Task: estimate the r2SCAN result for LaMnSiB3 in I4/mmm.
Answer: magnetic moment per atom 0.00 μ_B/atom

Q: What does r2SCAN give for rhombohedral Zn₃RuSe₈ in R-3?
A: The magnetic moment per atom is 0.00 μ_B/atom.